Compound; Symmetry; Theory; Result
K2BaUTe4; P2/m, monoclinic; hybrid DFT (HSE06); calculated band gap 1.63 eV
Ca2Ag3Zn4; Fmmm, orthorhombic; DFT (r2SCAN); formation energy -0.17 eV/atom